Calculated properties

With transition-state theory on r²SCAN+rVV10, we obtain for the reaction Si-O + H2 → Si-H + H-O of one molecule with one Si-O bond in SiO₂ (amorphous, densified) (attack at the Si of one SiO4 unit, 1.65 Å bond picked for low final-state energy, leaving O shared by 2 Si with a bridging angle of 124°) (remark: not checked against measurements; the glass is a bond-switching model; no tunnelling or back reaction) a log10 of the prefactor in s⁻¹ (including the zero-point term, 900 °C) of 11.8. Calculations on the reaction Cu(hfac)(cod)* → Cu(cyclo[CCH2CH2CHCHCH2CH2CH])(hfac)* + H* on Al-terminated θ-CuAl2(001) precovered with 15.9 Al per nm² (1.83 nm² cell, cod: 1,5-cyclooctadiene, hfac: hexafluoroacetylacetonate) with harmonic transition-state theory on optB88-vdW//rev-vdW-DF2 (remark: the same calculation in rev-vdW-DF2 missed its lab check on clean surfaces' barriers; the surface itself rearranges; may be too fast, as any rise to the separated fragments isn't counted) yield a log10 of the forward rate constant in s⁻¹ (200 °C) of -3.4, a log10 of the forward rate constant in s⁻¹ (300 °C) of -0.6, a log10 of the forward rate constant in s⁻¹ (400 °C) of 1.3 and a log10 of the reaction probability per collision from the gas (300 °C) of 0.0. With rev-vdW-DF2, we obtain for the reaction Si(CH3)3* → Si(CH3)2* + CH3* on Al/Cu-terminated η2-CuAl(001) (axes b < c < a) (remark: not checked against measurements) a reaction energy (each species adsorbed separately) of -0.08 eV. With DFT-r2SCAN, we obtain for a Zn atom (bonded to 4 O; 3.89 Å from the defect) at an O vacancy (charge +2; the missing O was bonded to 1 Ga and 2 Zn; nearest metals Zn at 2.3 Å, Zn at 2.6 Å, Ga at 2.9 Å, Zn at 3.1 Å and Zn at 3.1 Å) in amorphous gallium-zinc oxide (1:2 Ga:Zn) (remark: not checked against measurements; a learned potential made the glass; without the cell's charged background, about 0.2 eV higher per unit of positive charge; with the core hole its sign may differ) an initial-state Zn 1s binding-energy shift (relative to its element's mean in the defect-free film) of -0.32 eV and an initial-state Zn 1s binding-energy shift (relative to the same atom without the defect) of 0.01 eV.